Q: What does r2SCAN+rVV10 give for the reaction Si-O + H2 → Si-H + H-O of one molecule with one Si-O bond in glassy SiO2 of low density (in the transition-state structure for one 1.63 Å bond of the attacked SiO4 unit, selected for a low-energy TS, the leaving O bridging 2 Si at an angle of 125°) (remark: the glass is a bond-switching model)?
A: The magnitude of the imaginary frequency with all other glass atoms fixed is 1133 1/cm, the distance between the attacked Si and the leaving O is 1.86 Å, the Si–H attack distance (target atom to the attacking atom of the molecule) is 1.65 Å, the distance between the attacking H of the molecule and the transferred H is 1.10 Å and the distance d(O–H) between the leaving and transferred atoms is 1.16 Å.

Task: estimate the r2SCAN+rVV10 result for the reaction As-Se + NH3 → As-NH2 + H-Se of one molecule with one As-Se bond in As2Se3 glass (at the TS for cleavage of one typical As–Se bond (length 2.5 Å, As–Se–As angle 88°, As center bound to 3 Se, departing Se to 2 As)) (remark: a learned potential made the glass; the attacked bond doesn't fully break).
Answer: magnitude of the imaginary frequency with all other glass atoms fixed 450 1/cm, distance between the attacked As and the leaving Se 3.10 Å, r(As_attacked–N_molecule) 1.89 Å, distance between the N of the molecule and the transferred H 1.59 Å and distance d(Se–H) between the leaving and transferred atoms 1.60 Å

Task: estimate the r2SCAN+rVV10 result for the reaction P-O + H2S → P-SH + H-O of one molecule with one P-O bond in borophosphosilicate glass with three B and two P to 14 Si (modelled as Si28B6P4O75) (at one 1.57 Å bond picked for a low transition state and for a low product, with the attacked P bonded to 4 O, and the leaving O to 1 P and 1 Si at an angle of 151° to the bond, at the transition state) (remark: the glass is a bond-switching model; other bonds change too; the highest of 2 saddles; a higher saddle may lie on the way).
Answer: magnitude of the imaginary frequency with all other glass atoms fixed 116 1/cm, distance between the attacked P and the leaving O 2.20 Å, r(P_attacked–S_molecule) 2.09 Å, distance between the S of the molecule and the transferred H 3.68 Å and distance d(O–H) between the leaving and transferred atoms 1.58 Å